Computed values

Ru2Al3 (I4/mmm, #139), V_Al–B complex, minimum-energy Al position, B coordination: 4 Ru + 1 Al by r2SCAN (remark: not checked against measurements) → ZPE-uncorrected E_bind(B_i–vacancy) with attraction taken as positive 2.93 eV, vacancy trapping energy of interstitial boron with zero-point correction (positive when trapping is favorable) 2.96 eV
zinc-blende Si0.5Ge0.5, (P_Ge–P_Si) defect complex, an ordered alloy, charge +1, spin 1/2, about C3v symmetry, nucleus: Si with 4 Ge at 2.39 to 2.40 Å, 3.87 Å from the atom with the most spin, mean of 3 alike by DD-PBE0 on HSE06 geometries → Voronoi spin population of the atom 0.021 electrons
amorphous 2:1:3 indium-gallium-zinc oxide, Zn atom (bonded to 4 O at 1.90 to 2.00 Å), undefected host, quenched structure no. 6 by r2SCAN with semicore states (remark: such values missed their lab check; a learned potential made the glass) → C_Q (e²qQ/h) of ⁶⁷Zn -20.5 MHz
HF attack on a MoO2(OH)-OMoO2OH cluster representing MoO3 with Mo–O bond rupture in aqueous medium, 4 added explicit waters, c(etchant) = 1 mol/L, via initial addition of the new group to the metal by r2SCAN-D4/SMD//B3LYP-D4 (remark: this method missed its lab check; the change with temperature is unreliable; the metal has fewer neighbors than in many solids, so may react far more easily than its film; the metal may hold too few waters; ωB97M-V's barriers on metals are below measured ones; forms with a further bridge, which can be much lower, were left out) → base-10 logarithm of the per-bond Eyring rate in s⁻¹ at 80 °C and an etchant concentration of 1 mol L⁻¹ 6.7
rock salt Al0.75Sc0.25N with Ca on 8.33% of the cation sites and Hf on 8.33% of the cation sites, stress-free, one quasi-random Al28Sc12Hf4Ca4N48 cell by PBEsol (remark: not checked against measurements) → unit-cell parameter a 4.293 Å
amorphous 2:1:1 indium-gallium-zinc oxide, In atom (with a share of the trapped electrons; neighbours O at 2.15, 2.22, 2.30, 2.41 and 2.50 Å; nearest metal Ga at 2.80 Å; 1.76 Å from the defect) at an O vacancy holding one H (charge -1; as H on metal; the missing O was bonded to 1 In, 1 Ga and 1 Zn; nearest metals Ga at 1.5 Å, In at 1.8 Å, Zn at 2.1 Å, In at 3.6 Å and In at 3.6 Å) by r2SCAN ΔSCF (remark: not checked against measurements; a learned potential made the glass; it may ionize in a larger cell; metals trap two of the electrons, and in HSE06 such forms are almost never as stable as charge +1; without the cell's charged background, about 0.2 eV higher per unit of positive charge) → core-electron binding energy shift ΔCEBE of In 3d from the In mean in the defect-free film -0.71 eV
theta-aluminium oxide (C2/m, #12), point defect V_O, O site surrounded by 3 Al atoms averaging 1.83 Å away, m_tot(q = +1) = 1 μB, m_tot(q = 0) = 0 μB, q = 0 not in its ground-state configuration by HSE06 (remark: one charge is never the lowest (negative U)) → E(+1/0) - E_VBM 3.32 eV, E_CBM - E(+1/0) 3.25 eV
oxidation of the germanium model compound Ge(GeH3)(OH)2–GeH3 at its Ge–Ge bond with AcOOH in water, with 3 extra water molecules treated explicitly, 1 mol L⁻¹ etchant, oxidation via a multistep mechanism by ωB97M-V/SMD//B3LYP-D4 (remark: this method missed its lab check; the change with temperature is unreliable; B3LYP-D4 and ωB97M-V disagree, so the saddle may be misplaced; probably too high, as this functional overestimates saddles with a long O-O bond; ωB97M-V's barriers for Ge and SiGe are far above those from measured etch rates) → Gibbs energy of activation at 80 °C taken as the largest increase from the reactants or any preceding minimum 113.2 kJ/mol, base-10 logarithm of the per-bond Eyring rate in s⁻¹ at 80 °C and an etchant concentration of 1 mol L⁻¹ -3.9